Simulation summary

crystal; system; functional; remark; result
corundum (alumina); (Ge_Al–F_O) defect complex, charge +1, spin 1/2, about C1 symmetry, nucleus: Al with 6 O at 1.86 to 1.97 Å, 3.55 Å from the atom with the most spin; HSE06 hybrid DFT; this charge is never the stable one; "²⁷Al CQ 2.08 MHz; nuclear quadrupole coupling asymmetry η 0.60; N↑ − N↓ in the atom's Voronoi cell 0.003 electrons; l = 0 projected spin population in the atom's PAW sphere 0.001 electrons; spin-up minus spin-down p occupation in the atom's PAW sphere 0.001 electrons; d-orbital spin population in the atom's PAW sphere 0.001 electrons"
wurtzite aluminum nitride; (Y_Al–Ti_Al) defect complex, charge -1, spin 1, about Cs symmetry, nucleus: Al with 4 N at 1.85 to 1.92 Å, 2.87 Å from the atom with the most spin, mean of 2 alike; r²SCAN on HSE06 geometries; -; "²⁷Al CQ 1.70 MHz; N↑ − N↓ in the atom's Voronoi cell 0.021 electrons"